tetragonal Ga₂Co₄VMg [P4/mmm] | PBEsol+SOC | theoretical band gap 0.0 eV
MgPb2Zn3Te6 [P3m1] | HSE06 | theoretical band gap 1.4 eV
tetragonal GaNi₆Ti [P4/mmm] | HSE12s | theoretical band gap 0.0 eV
orthorhombic NOF (nitrosyl fluoride) [P2₁2₁2₁] | HSE06+D3(BJ) (remark: doubtful: it relaxed to a cell whose proportions differ from the given one's by over 8%) | theoretical band gap 5.3 eV
monoclinic Al₄GaInSe₆ [Cm], +1.12% shear strain between [010] and [001] | HSE06+D3 | theoretical band gap 2.4 eV
tetragonal MoCu₂Se₄ [I-42m], +1.2% shear strain between [100] and [001] | rev-vdW-DF2 | theoretical band gap 0.8 eV
Hf3Si3N8 [C2], +0.5% biaxial strain in the (001) plane | AM05 | theoretical band gap 1.8 eV
trigonal PtTiS₂Se₂ [P-3m1], -0.75% biaxial strain in the (11-20) plane | HSE06 | theoretical band gap 0.3 eV